When an aluminum interstitial (Al_{i}) in cubic AsGa is calculated with DD-RSH-CAM (remark: the guest may have taken a host atom's site), the closest aluminum–arsenic distance, charge state +1 is 2.40 Å.